r2SCAN+rVV10 predicts that Ba<sub>6</sub>Se<sub>3</sub>SBr<sub>2</sub> in C2/m, monoclinic has a quadrupole coupling size (Br) of 10.5 MHz and a highest NQR line (Br) of 5.25 MHz.
r²SCAN gives Sc<sub>3</sub>Co<sub>2</sub>Ga<sub>4</sub> in C2/m, monoclinic a log moment slope with log volume of 1.78 and a hydrostatic bulk modulus of 89.8 GPa.
r2SCAN+rVV10 gives Rb<sub>3</sub>U<sub>3</sub>TiS<sub>8</sub> in R-3m, rhombohedral a field gradient Vzz (Rb) of -6.87 ×10²¹ V/m², a field gradient's asymmetry (Rb) of 0.41, a quadrupole coupling size (Rb) of 22.2 MHz, a highest NQR line (Rb) of 11.4 MHz, a field gradient Vzz (Ti) of 2.16 ×10²¹ V/m² and a field gradient's asymmetry (Ti) of 0.00.
r²SCAN gives Nb<sub>2</sub>V<sub>3</sub>B<sub>6</sub> in Cmmm, orthorhombic an absorption of a small sphere in water (400 to 700 nm) of 13 μm²/μm³ and an absorption of a small sphere in water (700 to 1350 nm) of 4.7 μm²/μm³.
r²SCAN gives Ba<sub>12</sub>IrAg<sub>6</sub> in R-3, rhombohedral a resistivity times mean free path along worst axis of 68.9 ×10⁻¹⁶ Ω m².
r2SCAN+rVV10 gives C2H6MgO6 in Pbca a mean Bader basin volume (Mg) of 4.6 Å³, a mean Bader basin volume (H) of 2.9 Å³, a mean Bader basin volume (C) of 5.9 Å³ and a mean Bader basin volume (O) of 16.0 Å³.
r2SCAN+U+rVV10 gives TlCdFeCl<sub>5</sub> in C2/c, monoclinic a nearest neighbours (Fe–Cl) of 2.32 Å, a nearest neighbours (Cd–Cl) of 2.51 Å and a nearest neighbours (Tl–Cl) of 3.10 Å.
r²SCAN gives TiTaSi in Fddd, orthorhombic a reflectance (450 nm) of 54 %, a reflectance (550 nm) of 52 %, a reflectance (633 nm) of 53 % and a reflectance (650 nm) of 53 %.
r²SCAN predicts that ScHf<sub>5</sub>Zn<sub>6</sub> in Immm, orthorhombic has a states at the Fermi level of 0.53 per eV per atom.
r²SCAN predicts that KMoTeO<sub>6</sub> in P-31c, trigonal has an electron density of states mass of 3.0 m_e, an effective density of conduction states at 300 K of 1.3e+20 per cm³, a distance to the next conduction band of its spin of 0.00 eV, a hole mass of 2.3 m_e, a hole density of states mass of 5.3 m_e and an effective density of valence states at 300 K of 3e+20 per cm³.
r2SCAN+U+rVV10 predicts that Fr<sub>2</sub>MoBr<sub>6</sub> in Fm-3m, cubic has a field gradient Vzz (Fr) of 3.14 ×10²¹ V/m², a field gradient's asymmetry (Fr) of 0.00, a field gradient Vzz (Mo) of 14.7 ×10²¹ V/m², a field gradient's asymmetry (Mo) of 0.00, a quadrupole coupling size (Mo) of 7.84 MHz and a highest NQR line (Mo) of 2.35 MHz.
r²SCAN predicts that Gd<sub>6</sub>TeO<sub>12</sub> in R-3, rhombohedral has a formation energy of -3.29 eV per atom.